Simulation summary

Crystal & Space group & System & Functional & Remark & Result \\
\hline
Ba2YGaTe5 & Cmc21 & K on Ba's site, site 4a at 0 0.13 0.36 & r²SCAN+rVV10 with HSE06 band edges & further charges may be stable & acceptor ionization energy (0/-1) 0.19 eV; (0/-1) thermodynamic transition level below the conduction band edge 0.89 eV \\
η-Mn₃N₂ & - & neutral missing Mn atom (VMn), 2a site (0, 0, 0), Mn-rich conditions & r2SCAN meta-GGA & - & formation energy E_f 1.7 eV \\
Sr₂GaNbO₆ & No. 87 & Nb-site Ti (TiNb) & r²SCAN with HSE06 band edges & - & number of unpaired spins in charge state +1 0.00; number of unpaired spins in charge state 0 1; number of unpaired spins in charge state -1 0.00 \\
NaB₃H₈ & No. 59 & - & HSE06 hybrid DFT & - & theoretical monolayer band gap 6.99 eV \\